Simulation summary

LaInZnTe3 [P21/m]; DFT-r2SCAN; V/N 35.9 Å³ per atom
monoclinic strontium aluminum vanadium oxide (SrAlVO₅) [No. 15], neutral O monovacancy (v(O)) (3-fold site), 32-atom cell; DFT-r2SCAN; net μ_spin per cell 2 μ_B; maximum local spin moment 0.766 μ_B
AuCu5 [P-62m], neutral Cu vacancy (next to 3 Au and 9 Cu), 36-atom cell; r2SCAN+D3(BJ); DOS near EF (about ±0.4 eV) 0.284 states/eV per atom
InGa3PSb3 [P1], (010) surface, 8.5 Å film; DFT-PBEsol; electron affinity χ 3.97 eV
tetragonal Cr-Au compound CrAu₄ [No. 87]; PBEsol+DMFT; maximum long-time d-shell magnetic moment in the paramagnetic phase 4.419 μ_B; highest instantaneous on-site magnetic moment of the d electrons 4.491 μ_B
triclinic manganese vanadium tin selenide (MnVSn₂Se₈) [No. 2]; rVV10 (remark: not the ground state; doubtful: it relaxed to a cell whose proportions differ from the given one's by over 8%); DOS near EF (about ±0.4 eV) 0.585 states/eV per atom; near-EF spin polarization 31.47 %; VRH shear modulus G 16.62 GPa; Young's modulus E in the Hill approximation 43.95 GPa; Γ-point frequency of the computational cell's topmost phonon branch 234.3 1/cm; maximum local spin moment 2.966 μ_B
CaPb2Te3 [Immm], (010) surface, 6.4 Å film; vdW-DF3-opt1; electron affinity χ 3.32 eV
tetragonal calcium rhodium silver nitride (Ca₂RhAgN) [No. 123], substitutional Sr on the Ca site (SrCa), 1 in 12; DFT-r2SCAN; DOS near EF (about ±0.4 eV) 0.358 states/eV per atom